LDA predicts that Mg6GeO8 (Fm-3m) has an effective mass of electrons of 0.36 mₑ.

SOGGA11 predicts that digallium tetrabromide (GaBr2) (C2/m) has an effective mass of electrons of 0.59 mₑ.

PBEsol predicts that BaCa2ZnSi2O8 (P-3m1) has an effective mass of electrons of 0.40 mₑ.

PBEsol gives calcium nitride fluoride (Ca2NF) (Fd-3m) an effective mass of electrons of 0.43 mₑ.

r2SCAN+rVV10 predicts that C4H8N2S2 (C2/c) (at 6 GPa) has an effective mass of electrons of 1.60 mₑ.

r2SCAN predicts that MgB2GeN4 (I-42m) (remark: doubtful) has an effective mass of electrons of 0.59 mₑ.

LDA predicts that C4H8N3O4As (P1) (pressure: 1 GPa) (remark: doubtful) has an effective mass of electrons of 4.30 mₑ.

rev-vdW-DF2 predicts that LaSeCl (Pmmn) (on the lattice of YSeCl) (remark: doubtful) has an effective mass of electrons of 0.97 mₑ.

r2SCAN+D3(BJ) predicts that Hf2Sn2S5Se3 (Pm) (remark: doubtful: the gap is so narrow that the bands may be inverted) has an effective mass of electrons of 0.39 mₑ.

r2SCAN+rVV10 predicts that Pb3Cd2S5 (I4/mmm) has an effective mass of electrons of 0.26 mₑ.

r2SCAN+D3(BJ) gives TiS3 (P21/m) (+3% shear strain between [010] and [001]) an effective mass of electrons of 0.86 mₑ.

GFN1-xTB (tight binding) predicts that Ti3SnO8 (P2) (uniaxial strain ∥ [100]: +1.5%) has an effective mass of electrons of 2.62 mₑ.

HISS+SOC gives Cd3Mg2Se4Te (R3m) an effective mass of electrons of 0.17 mₑ.

PBEsol gives Na4CuI5 (R-3m) (remark: doubtful) an effective mass of electrons of 0.25 mₑ.

PBEsol gives KAgMnCl6 (P312) (remark: doubtful) an effective mass of electrons of 4.27 mₑ.

rVV10 gives C2I4O2Pt2 (C2/c) (biaxial ε∥ = +1.6%, (010) plane) (remark: doubtful) an effective mass of electrons of 1.42 mₑ.